Calculated properties

RuAl(110) (clean surface), surface Ru atom (bonded to H, 6 Al and 4 Ru; level with the adsorbate-free surface's top heavy atom; one of 2 alike) beside reacted HBr (split into Br (on Al and Ru) and H (on Ru)), adsorption density 1.00 nm⁻²
functional: PBEsol ΔSCF on r2SCAN+rVV10 geometries
remark: its lab check passed, but had no case like this; other products may be lower
core-level Ru 3d5/2 binding-energy shift (relative to the substrate's own line): -0.05 eV